CuGe2Sb2As (space group Cm, no. 8) by HSE06 => alloy formation enthalpy from the Imm2 parent compounds CuGe2As3 and CuGe2Sb3 -9.756 meV per atom